Ir₇Ga intermetallic (Fm3̄m), substitutional Al on the Ga site (AlGa), 1 in 4
functional: r2SCAN+SOC
substitution energy: -1.3 eV

ordered CdS₀.₂₅Se₀.₅Te₀.₂₅ (Pma2), substitutional Al on the Cd site (AlCd) (next to 1 S, 1 Se and 2 Te), 1 in 16
functional: hybrid DFT (HSE06)
substitution energy: 0.6 eV

Al₃In₃P₅Sb (P3m1), substitutional Ge on the Al site (GeAl) (site 2 of 3), 1 in 12
functional: DFT-LDA
remark: doubtful: it includes the strain energy of another functional's geometry
substitution energy: 1.6 eV

ilmenite-type magnesium metatitanate, substitutional Fe on the Mg site (FeMg), 1 in 8
functional: r2SCAN+rVV10
remark: doubtful: the run may have ended in a false, metastable or unconverged electronic or spin state
substitution energy: 3.8 eV

ordered Sn₀.₅Si₃.₅Ge₃C (Cm), substitutional P on the C site (PC) (4-fold site), 1 in 6
functional: DFT (PBEsol)
substitution energy: -1.2 eV

Sc₂RuNi intermetallic (Fm3̄m), substitutional Zr on the Sc site (ZrSc), 1 in 16
functional: hybrid DFT (HSE06)
remark: doubtful: it includes the strain energy of another functional's geometry
substitution energy: 0.1 eV

YSi2 (P6/mmm), Li substituting for Si, 1 in 16
functional: TM
remark: doubtful: it includes the strain energy of another functional's geometry
substitution energy: -0.8 eV

Sc₂S₃ (scandium sesquisulfide) (Fddd), substitutional Se on the S site (SeS) (site 2 of 2), 1 in 24
functional: DFT (PBEsol)
substitution energy: 0.5 eV